First-principles data

[r²SCAN+rVV10] clean (0001) surface of ruthenium, bis(cyclopentadienyl)dimethylhafnium adsorbed on a full inhibitor layer of butanethiol (bound by BuSH → C4H9S* + ½ H2; 5.7 per nm²), 1.57 nm² surface unit cell: nearest-neighbor distance from the molecule's Hf to inhibitor H = 3.23 Å, z(Hf, precursor) − z(top heavy atom, undisturbed layer) = 3.4 Å, Q_Bader(adsorbate) = 0.01 e
[r²SCAN+rVV10] clean (111) surface of iridium, HfCl4 adsorbed on a full inhibitor layer of butanethiol (bound by BuSH → C4H9S* + ½ H2; 5.7 per nm²), 1.59 nm² surface unit cell: nearest-neighbor distance from the molecule's Hf to inhibitor H = 2.82 Å, z(Hf, precursor) − z(top heavy atom, undisturbed layer) = 2.9 Å, Q_Bader(adsorbate) = 0.00 e
[r²SCAN+rVV10] bare Cu(111), (cyclopentadienyl)tris(dimethylamido)hafnium adsorbed on a full inhibitor layer of octylphosphonic acid (bound by OctPO3H2 → PC8H18O3* + ½ H2; 5.4 per nm²), 1.48 nm² cell: nearest-neighbor distance from the molecule's Hf to inhibitor H = 3.40 Å, z(Hf, precursor) − z(top heavy atom, undisturbed layer) = 4.0 Å, Q_Bader(adsorbate) = 0.01 e
[r²SCAN+rVV10] clean (111) surface of rhodium, HfCl4 adsorbed on a full inhibitor layer of butanethiol (bound by BuSH → C4H9S* + ½ H2; 7.0 per nm²), 0.99 nm² surface unit cell (remark: r2SCAN+rVV10's magnetism here may be an artefact): nearest-neighbor distance from the molecule's Hf to inhibitor H = 2.94 Å, z(Hf, precursor) − z(top heavy atom, undisturbed layer) = 3.7 Å, Q_Bader(adsorbate) = -0.01 e
[r²SCAN+rVV10] amorphous Si3N4 with 4.3×10¹⁴ cm⁻² NH2 and 4.3×10¹⁴ cm⁻² NH, HfCl4 adsorbed on a full inhibitor layer of octylphosphonic acid (bound by OctPO3H2 + NH2* → PC8H18O3* + NH3; 4.3 per nm²), 1.16 nm² surface unit cell (remark: one patch of a glass that a learned potential made; the slab has a lower form): nearest-neighbor distance from the molecule's Hf to inhibitor H = 3.24 Å, z(Hf, precursor) − z(top heavy atom, undisturbed layer) = 0.2 Å, Q_Bader(adsorbate) = 0.01 e
[r²SCAN+rVV10] clean (110) surface of tungsten, HfCl4 adsorbed on a full inhibitor layer of butylsilane (bound by SiH3(nBu) → SiC4H11* + ½ H2; 4.7 per nm²), less one molecule per cell,, 1.48 nm² surface unit cell (remark: the reference layer relaxed to a lower form): nearest-neighbor distance from the molecule's Hf to inhibitor H = 2.85 Å, z(Hf, precursor) − z(top heavy atom, undisturbed layer) = -0.6 Å, Q_Bader(adsorbate) = -0.02 e
[r²SCAN+rVV10] bare C54-TiSi2(001) slab, HfCl4 adsorbed on a full inhibitor layer of pyridine (bound by pyridine → C5H4N* + H*; 3.8 per nm²), less one molecule per cell,, 1.57 nm² surface unit cell (remark: the slab has a lower form): nearest-neighbor distance from the molecule's Hf to inhibitor H = 1.96 Å, z(Hf, precursor) − z(top heavy atom, undisturbed layer) = -2.2 Å, Q_Bader(adsorbate) = -0.68 e
[r²SCAN+rVV10] α-cristobalite SiO2(101) surface with a single-silanol density of 4.9 nm⁻², HfCl4 adsorbed on a full inhibitor layer of (dimethylamino)trimethylsilane (bound by SiMe3(NMe2) + H* → SiC3H9* + C2H7N; 2.5 per nm²), 1.63 nm² surface unit cell: nearest-neighbor distance from the molecule's Hf to inhibitor H = 2.95 Å, z(Hf, precursor) − z(top heavy atom, undisturbed layer) = 2.1 Å, Q_Bader(adsorbate) = 0.00 e
[r²SCAN+rVV10] Mo(110) with a (2×1) array of threefold-coordinated O adatoms at a coverage of 0.5 ML, HfCl4 adsorbed on a full inhibitor layer of butanethiol (bound by BuSH → C4H9S* + ½ H2; 5.0 per nm²), less one molecule per cell,, 1.82 nm² surface unit cell (remark: the reference layer relaxed to a lower form): nearest-neighbor distance from the molecule's Hf to inhibitor H = 2.54 Å, z(Hf, precursor) − z(top heavy atom, undisturbed layer) = 1.2 Å, Q_Bader(adsorbate) = -0.01 e
[r²SCAN+rVV10] amorphous HfO2 with 6.7 OH per nm², tetraisopropoxohafnium adsorbed on a full inhibitor layer of (dimethylamino)trimethylsilane (bound by SiMe3(NMe2) + H* → SiC3H9* + C2H7N; 2.5 per nm²), less one molecule per cell,, 1.19 nm² cell (remark: one patch of a glass that a learned potential made): nearest-neighbor distance from the molecule's Hf to inhibitor H = 3.04 Å, z(Hf, precursor) − z(top heavy atom, undisturbed layer) = -0.2 Å, Q_Bader(adsorbate) = 0.00 e